Calculated properties

At the PBEsol on r2SCAN+rVV10 geometries level, a free-standing (001) slab of polar orthorhombic (Pca21) ZrO$_2$ with 6 cation layers (polarization axis c, 1×2 in-plane supercell with 2 H⁺ bound to the negatively poled face and 2 OH⁻ to the positively poled face, 1 Ge replacing Zr per 53 Å² in the latter's outermost cation layer) (remark: the same calculation in r2SCAN+rVV10 missed its lab check) shows a segregation energy from the film's middle (negative if favorable) of -1.048 eV per Ge. At the HSE level, $\mathrm{P_{N}}$ in AlN (aluminum nitride) (charge-state-specific ground-state geometry) (remark: not checked against measurements) shows a change in defect formation energy at -1.5% volumetric strain under hydrostatic deformation, charge state 0 of 306 meV, a change in defect formation energy at +1.5% volumetric strain under hydrostatic deformation, charge state 0 of -298 meV, a ΔE$_{form}$ (-2% biaxial strain, (001) plane, q = 0) of 597 meV, a ΔE$_{form}$ (+2% biaxial strain, (001) plane, q = 0) of -585 meV, a formation energy at -1% strain under [100] uniaxial stress relative to the unstrained crystal, charge state 0, energetically most favourable orientation of 104 meV and a formation energy at +1% strain under [100] uniaxial stress relative to the unstrained crystal, charge state 0, energetically most favourable orientation of -106 meV. At the LAK ΔSCF on r2SCAN geometries level, a Zn atom (neighbours O at 1.84, 1.90 and 1.94 Å; nearest metal Ga at 2.76 Å; 2.76 Å from the defect) at an O vacancy (charge +2; the missing O was bonded to 1 Ga and 2 Zn; nearest metals Zn at 2.6 Å, Zn at 2.8 Å, Zn at 2.9 Å, Ga at 2.9 Å and Ga at 3.5 Å) in InGaZnO$_4$ in the amorphous state (remark: not checked against measurements; a learned potential made the glass; without the cell's charged background, about 0.2 eV higher per unit of positive charge) shows a ΔE$_B$(Zn 2p) with respect to the pristine-film Zn average of 1.08 eV. At the rev-vdW-DF2 level, CH$_3$/Rh(111) with 7.9 CH$_3$ nm⁻² preadsorbed (in-plane cell area 1.01 nm²) (remark: the layer rearranges into a higher form than its reference, and a lower one may exist; the search may have missed a lower arrangement of the layer) shows a q$_{ads}$ (Bader) of -0.16 e, a work function shift upon adsorption of 0.20 eV and a highest harmonic vibrational frequency of the adsorbate of 3095 cm^-1. At the scalar-relativistic LDA level, a pair of neutral Al and Pt atoms in vacuum (pair energy minus the sum of the isolated-atom energies, lowest state found) (remark: not checked against measurements) shows an E$_{int}$ at R = 0.25 Å of 9494.5 eV, an E$_{int}$ at R = 0.3 Å of 6069.1 eV, an E$_{int}$ at R = 0.35 Å of 4077.9 eV, an E$_{int}$ at R = 0.4 Å of 2842.5 eV, an E$_{int}$ at R = 0.45 Å of 2024.3 eV and an E$_{int}$ at R = 0.5 Å of 1464.6 eV. According to r2SCAN + T-matrix and Boltzmann transport, $\mathrm{Zr_{C}}$ in diamond (C) (defect charge q = 0, n$_{def}$ = 1 × 10^20 cm^-3, T = 300 K, RTA solution) (remark: this method missed its lab check) has a phonon frequency at 50% cumulative lattice thermal conductivity of 10 THz and a phonon MFP Λ at κ$_{cum}$/κ$_L$ = 50% of 140 nm. According to ωB97M-V//ωB97X-D3(BJ), the gas-phase dissociation PO(OH) → PO + OH (remark: not checked against measurements) has a BDE(0 K) of 4.80 eV. At the transition-state theory on ωB97M-V//r2SCAN+rVV10 level, the reaction [C2H3O2]* + Ta(NMe2)5 → NMe2* + [C2H3O2]Ta(NMe2)4 (Ta(NMe2)5 = pentakis(dimethylamido)tantalum) at a full inhibitor layer of acetic acid (bound by AcOH + OH* → C2H3O2* + H2O; 3.4 per nm²), less one molecule per cell, on amorphous SiO2 with 4.1 OH per nm² (1.45 nm² cell, gas at 10 Pa) (remark: not checked against measurements; an unconfirmed saddle; one patch of a glass that a learned potential made; the separated products may be too high; the slab has a lower form; with estimated vibrations) shows a base-10 logarithm of the per-site net rate in s⁻¹ at 150 °C, assuming no competing reactions of -8.2, a base-10 logarithm of the per-site net rate in s⁻¹ at 250 °C, assuming no competing reactions of -7.3 and a base-10 logarithm of the per-site net rate in s⁻¹ at 350 °C, assuming no competing reactions of -6.6.